Computed values

- CuPtNi2Al2 in Amm2, no. 38: DFT-PBEsol calculated band gap 0.00 eV
- C3H5N9 in P-1, no. 2, at 3 GPa: PBE0 calculated band gap 5.13 eV
- Sc2PbZrO6 in R3, no. 146: QSGW calculated band gap 5.33 eV
- Hf3Ta3GeSi2 in P-62m, no. 189: hybrid DFT (HSE06) calculated band gap 0.00 eV